Simulation summary

compound & symmetry & method & calculated SOC-corrected minimum direct gap [eV] \\
\hline
Tl$_{3}$Ga$_{9}$O$_{2}$S$_{13}$ & #174 & r²SCAN & 2.35 \\
CsAgGa$_{2}$I$_{8}$ & #147 & r2SCAN+rVV10 & 2.18 \\
LaAcCrN4 & P21/m & r²SCAN & 2.16 \\
Ba2PbUO6 & Fm-3m & r²SCAN & 1.12 \\
BaPaNbO6 & P-31c & r²SCAN & 3.53 \\
C$_{4}$H$_{16}$Br$_{6}$N$_{2}$Sn & #58 & r2SCAN+rVV10 & 2.09 \\
RbPbInTe$_{3}$ & #63 & r2SCAN+rVV10 & 0.89 \\
Ba$_{3}$CaBi$_{2}$O$_{9}$ & #164 & r²SCAN & 0.65 \\
Rb$_{2}$CuSbCl$_{6}$ & #225 & r2SCAN+rVV10 & 1.84 \\
(SeBr$_{3}$)(IBr$_{2}$) & #2 & r2SCAN+rVV10 & 1.32 \\
KHTeO$_{3}$ & #2 & r²SCAN & 3.99 \\
CsIF$_{8}$ & #129 & r²SCAN & 2.59 \\
ordered CaHf$_{0.5}$Ti$_{0.5}$O$_{3}$ & #14 & r²SCAN & 3.44 \\
KHf(CO3)(PO4) & P21 & r²SCAN & 5.53 \\
Ba$_{2}$MgBi$_{2}$ & #72 & r2SCAN+rVV10 & 0.58 \\
NaTl$_{2}$AcBr$_{6}$ & #14 & r2SCAN+rVV10 & 3.81 \\
Cs4PoO5 & I4 & r²SCAN & 1.67 \\
CsAcZnO$_{3}$ & #11 & r²SCAN & 2.74 \\
CsAuPSeS$_{2}$ & #12 & r2SCAN+rVV10 & 1.69 \\
K2Li2ThTe4 & C2/m & r2SCAN+rVV10 & 1.59 \\
Tl$_{5}$LaBr$_{8}$ & #82 & r2SCAN+rVV10 & 3.05 \\
K$_{3}$Cu$_{3}$Ta$_{2}$Se$_{8}$ & #15 & r2SCAN+rVV10 & 2.10 \\
CaBiF$_{5}$ & #14 & r²SCAN & 4.65 \\
Mg2GaSbO6 & R3 & r²SCAN & 3.59 \\
Li$_{3}$TeSe$_{3}$Cl & #160 & r2SCAN+rVV10 & 2.10 \\
Cs$_{2}$PbBr$_{2}$F$_{2}$ & #139 & r2SCAN+rVV10 & 2.74 \\
pyrochlore Hg$_{2}$Ta$_{2}$O$_{7}$ & - & r²SCAN & 1.51 \\
C$_{28}$H$_{22}$Cl$_{2}$N$_{4}$O$_{8}$Re$_{2}$ & #2 & r2SCAN+rVV10 & 2.23 \\
TlPb$_{2}$AlF$_{8}$ & #2 & r²SCAN & 4.34 \\
Ba$_{3}$GeTe$_{4}$ & #31 & r2SCAN+rVV10 & 1.89 \\
InSnF$_{3}$ & #11 & r2SCAN+rVV10 & 2.09 \\
ordered BaTe$_{0.25}$Se$_{0.25}$S$_{0.5}$ & #10 & r2SCAN+rVV10 & 1.89 \\